{"compound": "trigonal Sn₃S₂Se₂Te₂", "space_group": "P3m1, trigonal", "method": "rVV10", "D(E) averaged from about 0.2 eV below to about 0.2 eV above EF [states/eV per atom]": 0.358, "polycrystalline shear modulus in the Voigt-Reuss-Hill approximation [GPa]": 11.38, "aggregate Young's modulus Y (VRH) [GPa]": 30.46, "C11 [GPa]": 65.88, "C12 [GPa]": 29.51, "C13 [GPa]": 20.59}
{"compound": "CuInGa4S8", "space_group": "P-42m", "method": "PBEsol", "C33 [GPa]": 65.40, "C44 [GPa]": 31.92, "VRH Poisson's ratio": 0.262, "longitudinal sound speed in the polycrystalline material [km/s]": 4.521, "transverse acoustic velocity vT in polycrystalline form [km/s]": 2.566, "θD from the mean sound velocity [K]": 309.0}
{"compound": "rhombohedral scandium sesquitelluride (Sc₂Te₃)", "space_group": "R3̄, rhombohedral", "method": "r²SCAN+D3(BJ)", "E_form [eV per atom]": -1.46}
{"compound": "tetragonal Al₄NAs₂Sb", "space_group": "I4̄, tetragonal", "method": "HSE06", "effective mass of electrons [mₑ]": 0.17}
{"compound": "monoclinic Sn₂Li₂AgCsS₄", "space_group": "Cm, monoclinic", "method": "HSE06", "lowest optical phonon frequency at Γ (imaginary shown as negative) [cm^-1]": 27.80}
{"compound": "cubic Hg₄TeS₃", "space_group": "P4̄3m, cubic", "method": "SOGGA11", "compression modulus [GPa]": 35}
{"compound": "monoclinic AsB₃O₆", "space_group": "C2, monoclinic", "method": "r2SCAN", "directional harmonic mean hole mass ⟨1/mh*⟩⁻¹ [mₑ]": 3.322, "polycrystalline shear modulus in the Voigt-Reuss-Hill approximation [GPa]": 39.89, "aggregate Young's modulus Y (VRH) [GPa]": 97.56, "VRH Poisson's ratio": 0.223, "longitudinal sound speed in the polycrystalline material [km/s]": 5.958, "transverse acoustic velocity vT in polycrystalline form [km/s]": 3.558}
{"compound": "MgTe", "space_group": "R-3m", "system": "+2% uniaxial strain along [11-20], other dimensions held", "method": "vdW-DF", "remark": "without LO-TO splitting", "highest optical phonon frequency at Γ [cm^-1]": 232}
{"compound": "triclinic BiLa₃Sc₄O₁₂", "space_group": "P1, triclinic", "system": "+2% biaxial strain in the (001) plane", "method": "CAM-B3LYP", "calculated electronic band gap [eV]": 7.67}
{"compound": "orthorhombic Zn₃SSeTe", "space_group": "Imm2, orthorhombic", "method": "r2SCAN", "ω_max(Γ) of the simulation cell [cm^-1]": 282.0}
{"compound": "orthorhombic AlGa₃P₂As₂", "space_group": "Fmm2, orthorhombic", "method": "r2SCAN", "unit-cell parameter a [Å]": 7.865, "lattice parameter b [Å]": 7.867, "unit-cell parameter c [Å]": 11.13, "ρ [g/cc]": 4.320, "⟨dNN⟩ [Å]": 2.395, "min. Ga–1NN distance [Å]": 2.381}
{"compound": "orthorhombic MoTi₃C₃N", "space_group": "Amm2, orthorhombic", "method": "PBEsol", "lowest optical phonon frequency at Γ (imaginary shown as negative) [cm^-1]": 169.4, "electron-phonon mass enhancement parameter λ": 0.628, "mean free path of electrons at room temperature [nm]": 4.178}